tungsten molybdenum carbide (WMoC) (P2_1/c), (001) surface plane, film thickness 6.1 Å; PBE; average nearest-neighbour interatomic distance: 2.080 Å; slab thickness between the outermost nuclei: 4.673 Å; minimum interatomic distance: 2.047 Å
scandium indium nitride (ScInN2) (P4/mmm); HSE06; calculated largest gap near EF: 1.666 eV; calculated E_LUMO − E_HOMO: 1.666 eV